Calculated properties

[r2SCAN] trigonal Al₁₂Au₇La₂ in P3̄: imaginary part of the dielectric constant due to interband transitions at 0.5 eV = 60, imaginary part of the dielectric constant due to interband transitions at 0.75 eV = 45, imaginary part of the dielectric constant due to interband transitions at 1 eV = 36, imaginary part of the dielectric constant due to interband transitions at 1.25 eV = 30, imaginary part of the dielectric constant due to interband transitions at 1.5 eV = 28, imaginary part of the dielectric constant due to interband transitions at 2 eV = 25
[r2SCAN] tetragonal Li₆TeS₂ in I4/mmm: ΔEf = -1.37 eV/atom
[r2SCAN] orthorhombic Li₃GaF₆ (lithium hexafluorogallate) in Pna2₁: r2SCAN-calculated gap in the absence of spin-orbit effects = 7.80 eV
[r2SCAN+rVV10] monoclinic SnNp₂Rb₂Se₆ in C2/m, 237Np Mössbauer spectrum: Np IS vs. NpAl₂ = 3 mm/s